Computed values

## Li2ZnI4 in Pnma
r2SCAN+rVV10 shifted to the HSE06 gap results
threshold energy for direct absorption of 1 per micrometer: 4.42 eV
calculated E_onset − E_g: 0.13 eV
threshold energy for direct absorption of 10 per micrometer: 4.91 eV
direct contribution to the absorption coefficient at 589 nm: 0.00 per μm
η_max of an ideal 0.5 μm thick solar cell (direct transitions only): 0.0 %

## PuCs₂Br₄Cl₂ in C2/m
r2SCAN+U results
EFG V_zz (Cs): -0.39 ×10²¹ V/m²
quadrupole asymmetry parameter for cesium: 0.39
absolute value of eQV_zz/h at the cesium nucleus: 0.032 MHz
highest zero-field quadrupole resonance frequency of the Cs nuclei: 0.007 MHz
EFG V_zz (Br): 12.3 ×10²¹ V/m²
quadrupole asymmetry parameter for bromine: 0.40

## Y₃S₄ in I4/mmm
r²SCAN results
CIELAB lightness L*: 42
CIE 1976 a* coordinate: -1
CIELAB yellow-blue coordinate b*: -11
CIELAB chroma C*: 11

## YTi4N6 in Cmcm
r²SCAN results
plasma frequency: 2.50 eV
√⟨v_F²⟩: 3.96 ×10⁵ m/s
ρ_0λ product: 34.8 ×10⁻¹⁶ Ω m²
lowest plasma frequency ω_p: 1.19 eV
maximum plasma energy ħω_p: 3.81 eV
ρ_0λ along the best axis: 15.8 ×10⁻¹⁶ Ω m²